Simulation summary

With r²SCAN, we obtain for an O atom (bonded to 3 Ga; 3.68 Å from the defect) at interstitial H (charge -1; as a hydroxyl; nearest metals Ga at 2.5 Å, Ga at 2.5 Å, Ga at 2.7 Å, Ga at 3.0 Å and Ga at 3.1 Å) in a-InGaO (In:Ga = 1:5) (remark: such values missed their lab check; a learned potential made the glass; metals trap two of the electrons, and in HSE06 such forms are almost never as stable as charge +1; includes a lasting rearrangement of the glass) a quadrupole coupling C_Q of ¹⁷O of 4.28 MHz and a field-gradient asymmetry η of 0.31.
With r²SCAN, we obtain for an O atom (bonded to 2 In and 1 Ga; to 2 In and 2 Ga without the defect; 3.37 Å from the defect) at interstitial H (charge +1; as a hydroxyl; nearest metals Ga at 2.4 Å, Zn at 2.5 Å, Ga at 3.1 Å, In at 3.2 Å and Zn at 3.7 Å) in amorphous oxide with a metal composition of In:Ga:Zn = 3:2:1 (remark: such values missed their lab check; a learned potential made the glass) a quadrupole coupling C_Q of ¹⁷O of 3.40 MHz and a field-gradient asymmetry η of 0.62.
Calculations on an O atom (bonded to 2 In and 1 Ga; 3.21 Å from the defect) at interstitial H (charge -1; as a hydroxyl; nearest metals Ga at 2.5 Å, Zn at 2.5 Å, In at 2.6 Å, In at 2.6 Å and Zn at 3.3 Å) in amorphous InGaZnO₄ cooled from the melt at 3 K/ps with r²SCAN (remark: such values missed their lab check; a learned potential made the glass; it may ionize in a larger cell; metals trap two of the electrons, and in HSE06 such forms are almost never as stable as charge +1) yield a quadrupole coupling C_Q of ¹⁷O of 4.36 MHz and a field-gradient asymmetry η of 0.33.
Calculations on an O atom (bonded to 2 In and 1 Ga at 1.81 to 2.23 Å) in amorphous In-Ga-Zn oxide (In:Ga:Zn = 5:1:6) (defect-free, quenched sample 2) with LAK on r2SCAN geometries (remark: such values missed their lab check; a learned potential made the glass) yield a quadrupole coupling C_Q of ¹⁷O of 4.16 MHz.